Calculated properties

La3CuCo2O9 in P-3c1
functional: r²SCAN+U
electron mass m* in the basal (ab) plane: 1.5 m_e
electron effective mass along the c axis: 22 m_e

orthorhombic calcium ferrate(IV)
functional: HSE06 hybrid DFT
calculated Eg (one spin channel): 2.51 eV